Calculated properties

Task: estimate the DFT (PBEsol) result for Fe5Cr3 (space group No. 65) (-1% biaxial strain in the (001) plane) (remark: doubtful).
Answer: N(E) within ~0.2 eV of E_F 1.093 states/eV per atom, spin polarization around the Fermi energy -19.80 %, largest local spin magnetic moment μ_spin 0.881 μB, strain energy per atom 2.208 meV per atom and direction-averaged in-plane stress σ_ip (positive for tension) -3.272 GPa